Computed values

crystal  symmetry  case  functional  remark  mean electron mass [m_e]
BaSrZrTiO6  F-43m  -  rev-vdW-DF2  -  0.59
HfSe$_3$Sr  Amm2  -  TASK  -  0.50
monoclinic Ag$_2$CO$_3$  -  uniaxially strained by -0.75% along [100]  LAK  -  0.66
F$_6$MnTi  P$\bar{1}$  under biaxial strain of -2% in the (010) plane  GGA-PBEsol  doubtful  3.25
F$_3$KPb  Pm$\bar{3}$m  -  PBEsol+D3  -  0.74
Ba$_3$SSe$_2$  Immm  +4.5% [001]/[100] shear strain  GLLB-SC  doubtful  0.45
AgCu$_3$Te$_4$Ti  I222  -  r²SCAN  -  0.84
BaSr2Ca3O6  C2  -  GGA-PBEsol  -  0.44
GaS$_2$SbSe  Cmc2$_1$  -  r2SCAN+D3(BJ)  -  0.59
BiNa$_2$O$_4$Y  P2/m  -  LDA  -  0.44
AlGaS$_2$Se  Cmc2$_1$  under biaxial strain of +0.8% in the (010) plane  GLLB-SC  -  0.44
N$_2$Sr$_3$  C2/m  uniaxially strained by +3% along [100]  r²SCAN  -  0.26
NaRhS2  R3m  -  r2SCAN+rVV10  -  0.37
Be$_2$S$_5$Zn$_3$  R3m  -  MN12-SX  -  0.42
CH$_3$N$_3$O$_2$S  P$\bar{1}$  uniaxially strained by +2% along [001]  HSE06+D3  -  5.50
Pb2Sn2HgS5  Cm  -  GGA-PBEsol  -  0.25